DFT results

NpS2 (space group P4/nmm), Sb substituting for S (5-fold site), 6.25% Sb / PBEsol / unit-cell edge length a: 3.915 Å / c: 7.452 Å / average distance from the dopant site to its 5 nearest neighbors: 2.963 Å / relative variation of the volume per atom: 3.018 %
Ru5Pt (space group P-62m), Ir substituting for Ru (next to 3 Pt and 9 Ru), 1 in 30 / r²SCAN / unit-cell edge length a: 4.707 Å / c: 4.310 Å / average distance from the dopant site to its 12 nearest neighbors: 2.697 Å / relative variation of the volume per atom: 0.162 %